Computed values

1. (122)-oriented Ga3V12Ge surface in Pmmm: r²SCAN surface energy 2.18 J m-2
2. LaPd6Cu6 in Immm, (001) surface: r²SCAN surface energy 1.44 J m-2
3. (110)-oriented Ti4SiBi2 surface in I4/mcm: r²SCAN surface energy 0.86 J m-2
4. Mn5Ga3 in Cmmm, (010) surface: r²SCAN surface energy 1.38 J m-2
5. Ag4HgGe2S7 in Cc, (001) surface: r²SCAN surface energy 0.31 J m-2
6. (114)-oriented V5GeSi2 surface in I4/mcm: GGA-PBEsol surface energy 2.62 J m-2
7. (11-23)-oriented Fe3MnTa2 surface in P63/mmc: r²SCAN surface energy 2.91 J m-2
8. (10-10)-oriented PdMgLa surface in P-62m: r²SCAN surface energy 0.97 J m-2
9. (001)-oriented ZnLa3Si3 surface in Cmcm: r²SCAN surface energy 0.72 J m-2
10. SrCa2Ti2O7 in I4/mmm, (110) surface: r²SCAN (remark: may be polar) surface energy 3.17 J m-2
11. (11-20)-oriented ordered Hg0.5Cd0.5Te surface in R3m: r2SCAN+rVV10 surface energy 0.31 J m-2
12. (10-14)-oriented CuCo surface in R-3m: r²SCAN surface energy 2.13 J m-2